{"formula": "I-42d AgAlTe2(101) on I-42d CdSnAs2(101), fit 2", "xc": "r2SCAN+rVV10", "separation work [J m⁻²]": 0.66, "d_min across the interface [angstrom]": 2.41, "interface dipole energy [eV]": -0.13}
{"formula": "P4/nmm HfSiS(001) on P63/mcm Hf5Si3(10-10)", "xc": "r2SCAN+rVV10", "separation work [J m⁻²]": 2.44, "minimum atom–atom distance between film and substrate [angstrom]": 2.42, "contact potential [eV]": 0.98}